r2SCAN+U gives MnFeRhSb2P6O24 [R3, rhombohedral] a shear elastic modulus of 51 GPa and a Young's modulus of 126 GPa.
r2SCAN+U+rVV10 gives CaNiC2O6 [R-3, rhombohedral] a shear elastic modulus of 48 GPa and a Young's modulus of 127 GPa.
r²SCAN gives Sn6PtAc2 [Cmmm, orthorhombic] a shear elastic modulus of 28 GPa and a Young's modulus of 73 GPa.
r²SCAN gives Ta2NiPt3 [Pmmm] a shear elastic modulus of 88 GPa and a Young's modulus of 237 GPa.
r²SCAN gives GaSn3I5Cl4 [P-3] a shear elastic modulus of 4 GPa and a Young's modulus of 10 GPa.
r2SCAN+rVV10 gives Nb2SeS5 [P-1, triclinic] a shear elastic modulus of 27 GPa and a Young's modulus of 67 GPa.
r²SCAN predicts that CrAg3F6 [R-3c, rhombohedral] has a shear elastic modulus of 7 GPa and a Young's modulus of 19 GPa.
r2SCAN+rVV10 predicts that InTlF4 [P21/m, monoclinic] has a shear elastic modulus of 19 GPa and a Young's modulus of 50 GPa.
r²SCAN predicts that Zr3NbMoMnGe3 [P212121] has a shear elastic modulus of 81 GPa and a Young's modulus of 204 GPa.
r2SCAN+rVV10 gives Bi2OF4 [Cmcm, orthorhombic] a shear elastic modulus of 34 GPa and a Young's modulus of 91 GPa.
r²SCAN gives monoclinic Cu2GeS3 [Cc] a shear elastic modulus of 37 GPa and a Young's modulus of 96 GPa.
r²SCAN predicts that Ag7Sr4S8 [P3m1, trigonal] has a shear elastic modulus of 20 GPa and a Young's modulus of 54 GPa.
r²SCAN gives WTi3C4 [P63mc, hexagonal] a shear elastic modulus of 215 GPa and a Young's modulus of 521 GPa.
r2SCAN+rVV10 gives YKGeS3 [Pnma, orthorhombic] a shear elastic modulus of 19 GPa and a Young's modulus of 48 GPa.
r2SCAN+U gives Ba24Co7O40C [P-4m2, tetragonal] a shear elastic modulus of 37 GPa and a Young's modulus of 95 GPa.
r²SCAN gives ThY8C2N4F6 [Cm, monoclinic] a shear elastic modulus of 79 GPa and a Young's modulus of 198 GPa.
r2SCAN+rVV10 gives Al7Ga6MoSb6As7S [R3, rhombohedral] a shear elastic modulus of 22 GPa and a Young's modulus of 58 GPa.
r²SCAN predicts that Al2Ru4Si [Pnma, orthorhombic] has a shear elastic modulus of 107 GPa and a Young's modulus of 280 GPa.
r²SCAN predicts that Ca2BaLi4Si2N6 [C2/m, monoclinic] has a shear elastic modulus of 65 GPa and a Young's modulus of 159 GPa.
GGA-PBEsol predicts that CsSrRu4As4 [P4/mmm] has a shear elastic modulus of 35 GPa and a Young's modulus of 89 GPa.
r²SCAN gives Bi4AlMn4 [I4/m, tetragonal] a shear elastic modulus of 16 GPa and a Young's modulus of 43 GPa.
r²SCAN gives Zn9CuNi12RbSb2 [Pmm2, orthorhombic] a shear elastic modulus of 41 GPa and a Young's modulus of 106 GPa.
r²SCAN gives Y2ZrO5 [Pnma] a shear elastic modulus of 73 GPa and a Young's modulus of 188 GPa.
r2SCAN+rVV10 gives LiNiCuZnSb2 [R3m] a shear elastic modulus of 36 GPa and a Young's modulus of 95 GPa.